Calculated properties

1. Rh_2/(2×2)-O/Ru(0001) (θ_O = 0.25 ML, O at hcp sites): r²SCAN+rVV10 (remark: the slab's magnetism may be an artefact; this method missed its lab check; reactions weren't searched for, so a lower one may exist) energy of the configuration with broken surface bonds relative to the lowest-energy intact one 0.26 eV
2. supported Mo6 cluster on SiO<sub>2</sub>(101) in the α-cristobalite phase (NH<sub>2</sub> density 4.9 nm⁻²): r²SCAN+rVV10 (remark: the surface is metastable, as it has a lower form; this method missed its lab check; reactions weren't searched for, so a lower one may exist) energy of the configuration with broken surface bonds relative to the lowest-energy intact one -0.51 eV
3. 6-atom W cluster on the β-Si<sub>3</sub>N<sub>4</sub>(10-10) surface with NH<sub>2</sub> and NH groups at 4.5 and 4.5 per nm², respectively: r²SCAN+rVV10 (remark: this method missed its lab check; reactions weren't searched for, so a lower one may exist) energy of the configuration with broken surface bonds relative to the lowest-energy intact one -0.25 eV
4. Ta_4/hydroxylated α-Al<sub>2</sub>O<sub>3</sub>(0001) with 15.3 μ-OH per nm²: r²SCAN+rVV10 (remark: this method missed its lab check; reactions weren't searched for, so a lower one may exist) energy of the configuration with broken surface bonds relative to the lowest-energy intact one -2.15 eV
5. a 2-atom Co cluster on bare RuO2(110): PBEsol (remark: the slab's magnetism may be an artefact; the same calculation in r2SCAN+rVV10 missed its lab check; reactions weren't searched for, so a lower one may exist) energy of the configuration with broken surface bonds relative to the lowest-energy intact one -0.53 eV
6. a 4-atom Ta cluster on TiN(111), with a full layer of O in the places of the next N: r²SCAN+rVV10 (remark: an idealized termination; this method missed its lab check; reactions weren't searched for, so a lower one may exist) energy of the configuration with broken surface bonds relative to the lowest-energy intact one -4.51 eV
7. 3-atom Cu cluster on Ge(100)-(2×1):H with one H on each dimer atom: r²SCAN+rVV10 (remark: this method missed its lab check; reactions weren't searched for, so a lower one may exist) energy of the configuration with broken surface bonds relative to the lowest-energy intact one -0.76 eV
8. Mo5 cluster on Al(111): r²SCAN+rVV10 (remark: this method missed its lab check; reactions weren't searched for, so a lower one may exist) energy of the configuration with broken surface bonds relative to the lowest-energy intact one -2.43 eV
9. adsorbed Ta cluster of size n = 5 on an isolated MoS<sub>2</sub> monolayer with a 1/16 fraction of S vacancies in its top S plane: r²SCAN+rVV10 (remark: this method missed its lab check; reactions weren't searched for, so a lower one may exist) energy of the configuration with broken surface bonds relative to the lowest-energy intact one -3.06 eV
10. 2-atom Ti cluster on the bare GaN(10-10) surface: r²SCAN+rVV10 (remark: this method missed its lab check; reactions weren't searched for, so a lower one may exist) energy of the configuration with broken surface bonds relative to the lowest-energy intact one -0.84 eV
11. supported Ir_3 cluster on bare β-phase Mo<sub>2</sub>N(001): PBEsol (remark: the same calculation in r2SCAN+rVV10 missed its lab check; reactions weren't searched for, so a lower one may exist) energy of the configuration with broken surface bonds relative to the lowest-energy intact one -1.38 eV
12. a 4-atom Cu cluster on Si0.5Ge0.5(100)-(2×1), with one H on each dimer atom: r²SCAN+rVV10 (remark: this method missed its lab check; reactions weren't searched for, so a lower one may exist) energy of the configuration with broken surface bonds relative to the lowest-energy intact one -1.18 eV
13. W_2 on clean distorted-cubic TaN(100): PBEsol (remark: a soft, vacancy-free slab, unlike the real crystal; the same calculation in r2SCAN+rVV10 missed its lab check; reactions weren't searched for, so a lower one may exist) energy of the configuration with broken surface bonds relative to the lowest-energy intact one -0.56 eV
14. Ni_4 on tetragonal W<sub>2</sub>N (β-Mo<sub>2</sub>N type), clean (001) surface: PBEsol (remark: the surface is metastable, as it has a lower form; the same calculation in r2SCAN+rVV10 missed its lab check; reactions weren't searched for, so a lower one may exist) energy of the configuration with broken surface bonds relative to the lowest-energy intact one -1.92 eV
15. supported Ni_3 cluster on a single layer of WSe<sub>2</sub>: r²SCAN+rVV10 (remark: this method missed its lab check; reactions weren't searched for, so a lower one may exist) energy of the configuration with broken surface bonds relative to the lowest-energy intact one -1.60 eV
16. 4-atom Co cluster on the bare TiC(100) surface: r²SCAN+rVV10 (remark: this method missed its lab check; reactions weren't searched for, so a lower one may exist) energy of the configuration with broken surface bonds relative to the lowest-energy intact one -0.43 eV
17. cluster of 6 copper atoms on the (100) face of silicon (2×1 reconstruction), with one NH<sub>2</sub> and one H coadsorbed on every dimer and all NH<sub>2</sub> lined up on one side of the row: r²SCAN+rVV10 (remark: this method missed its lab check; reactions weren't searched for, so a lower one may exist) energy of the configuration with broken surface bonds relative to the lowest-energy intact one -0.59 eV
18. W_6 cluster on clean Si-Co-Si-trilayer-terminated CoSi<sub>2</sub>(111): r²SCAN+rVV10 (remark: this method missed its lab check; reactions weren't searched for, so a lower one may exist) energy of the configuration with broken surface bonds relative to the lowest-energy intact one -0.71 eV
19. supported Ni_4 cluster on a single layer of MoSe<sub>2</sub>: r²SCAN+rVV10 (remark: this method missed its lab check; reactions weren't searched for, so a lower one may exist) energy of the configuration with broken surface bonds relative to the lowest-energy intact one -1.92 eV
20. Pt_2 on bare wz-ZnO(10-10): r²SCAN+rVV10 (remark: this method missed its lab check; reactions weren't searched for, so a lower one may exist) energy of the configuration with broken surface bonds relative to the lowest-energy intact one 0.02 eV
21. a 5-atom Ru cluster on monolayer 1T-HfS2: r²SCAN+rVV10 (remark: this method missed its lab check; reactions weren't searched for, so a lower one may exist) energy of the configuration with broken surface bonds relative to the lowest-energy intact one -1.64 eV
22. Ta3 cluster on Cu(111): r²SCAN+rVV10 (remark: this method missed its lab check; reactions weren't searched for, so a lower one may exist) energy of the configuration with broken surface bonds relative to the lowest-energy intact one -0.81 eV
23. 2-atom In cluster on bare NiSi(010), in the setting Pnma, whose b is the shortest axis: r²SCAN+rVV10 (remark: the thin slab distorts; the surface is metastable, as it has a lower form; this method missed its lab check; reactions weren't searched for, so a lower one may exist) energy of the configuration with broken surface bonds relative to the lowest-energy intact one 0.00 eV
24. Mo6 cluster on Ag(111): r²SCAN+rVV10 (remark: this method missed its lab check; reactions weren't searched for, so a lower one may exist) energy of the configuration with broken surface bonds relative to the lowest-energy intact one -0.44 eV